DFT results

Calculations on interstitial H near the GeO2/Ge(110) interface (1.3 Å into the amorphous GeO2 from interface 2, bonded to 1 O at charge +1, bonded to 1 O at charge -1) with HSE06 (remark: one site in one model; one charge is only metastable; the H stays a proton, with its electrons on the stack's own atoms; its depth differs with its charge; this method missed its lab check) yield a transition level above valence band of Ge (+1/-1) of 0.75 eV, a transition level below conduction band of Ge (+1/-1) of -0.09 eV, a transition level above valence band of amorphous GeO2 (+1/-1) of 4.14 eV and a transition level below conduction band of amorphous GeO2 (+1/-1) of 1.05 eV.
Calculations on O vacancy close to the Ge(001)/HfO2 interface (1.1 Å into the amorphous HfO2 from interface 2, the lower (001) face of Ge against HfO2, at a site bonded to 1 Ge + 1 Hf) with TASK (remark: one site in one model; one charge is only metastable; the same calculation in HSE06 missed its lab check) yield a transition level above valence band of Ge (-1/-2) of 1.50 eV.